1. Ti6C5N in C2/m, substitutional arsenic impurity at the carbon site (site 1 of 3), 1 in 15: SevenNet-0 (machine-learned potential) substitution energy 2.0 eV
2. BaSrBi in Imm2, (100) surface, 10.3 Å film: RPBE calculated band gap 0.0 eV